DFT results

[DFT-r2SCAN] Hf2ScN (hafnium scandium nitride) [P63/mmc]: cell length a = 3.228 Å, cell parameter along the c axis = 15.66 Å, ρ_calc = 9.772 g/cm3, average nearest-neighbor distance = 2.502 Å, shortest Sc–neighbor distance in the first coordination shell = 3.228 Å, longest Sc–X distance (X = first-shell neighbor) = 3.229 Å